Calculated properties

1. ZrFe4SiGe (space group Cmmm): HSE06 density of states within about 0.4 eV of the Fermi level 0.372 states/eV per atom, spin polarisation near the Fermi level -30.01 %, largest spin moment on one atom 3.082 μB